Computed values

Within LDA on r2SCAN geometries, shear displacement of 1/6[112̄] across the (111) slip plane in Pt₃Ti intermetallic in Pm3̄m (cut between adjacent atomic planes with a spacing of 2.26 Å) (remark: not checked against measurements) is found to have a fault energy after the whole slip (relaxed only along the normal) of 607 mJ/m².

Shear displacement of 1/2[11̄1] across the (110) slip plane in ruthenium silicide RuSi in Pm3̄m was studied in PBEsol on r2SCAN geometries (remark: not checked against measurements), where its fault energy after the whole slip (relaxed only along the normal) equals 1527 mJ/m².

Shear displacement of 1/6[1̄1̄2] across the (111) slip plane in hafnium carbide HfC in Fm3̄m was studied in RPBE on r2SCAN geometries (remark: not checked against measurements), where its fault energy after the whole slip (relaxed only along the normal) equals 2695 mJ/m².

Shear displacement of 1/2[11̄1] across the (110) slip plane in IrAl intermetallic in Pm3̄m (3% tensile strain normal to the plane, including the work done against the constant normal stress) was studied in LDA on r2SCAN geometries (remark: not checked against measurements), where its fault energy after the whole slip (relaxed only along the normal) equals 984 mJ/m².